Calculated properties

[SCAN] orthorhombic Mo1 S8 Ti2 W1 (Pmm2, no. 25) (remark: doubtful): k at 589 nm = 0.719
[SevenNet-l3i5 (machine-learned potential)] ScTi2Mn3 (P4/mmm): volume per atom = 14.3 Å^3/atom